{"compound": "non-crystalline ZrO2 layer over a non-crystalline Al2O3 underlayer", "system": "O vacancy (charge +1; spin moment 1 μB; 1.8 Å into the amorphous ZrO2 from the interface; nearest its centre are O at 2.0 Å, Zr at 2.2 Å and O at 2.3 Å) in a stack", "method": "PBEsol on HSE06 geometries", "remark": "atoms' shifts narrowly missed their lab check; one small model of the interface", "change in initial-state Zr 3d binding energy caused by the defect at one atom 2.5 Å from its centre [eV]": 0.24, "change in initial-state O 1s binding energy caused by the defect at one atom 2.7 Å from its centre [eV]": 0.19, "change in initial-state Zr 3d binding energy caused by the defect at one atom 2.8 Å from its centre [eV]": -0.02, "initial-state O 1s core-level shift (CLS) in binding energy due to the defect for a single atom at 3.0 Å from its centre (lower in value of 2 inequivalent sites there) [eV]": 0.32, "defect-induced O 1s core-level binding energy shift (initial-state approximation, single atom at 3.0 Å from the defect centre, higher-valued of 2 groups there) [eV]": 0.53, "change in initial-state O 1s binding energy caused by the defect at one atom 3.1 Å from its centre [eV]": 0.11}